Calculated properties

Q: What does DFT-PBEsol give for rhombohedral NbTaLi2O6 (R3) (+2.4% uniaxial strain parallel to [0001])?
A: The electron band mass is 1.25 m_e.

Q: What does DFT-PBEsol give for cubic strontium zirconium trioxide (Pm-3m) (biaxial ε∥ = +3%, (111) plane)?
A: The electron band mass is 0.48 m_e.

Task: estimate the DFT-PBEsol result for orthorhombic ZnMgSeTe (Pmm2) (under biaxial strain of +1.5% in the (001) plane, other dimensions fixed).
Answer: electron band mass 0.13 m_e

Task: estimate the DFT-PBEsol result for monoclinic B3N2P (Cm) (-2.4% uniaxial strain parallel to [010]).
Answer: electron band mass 0.48 m_e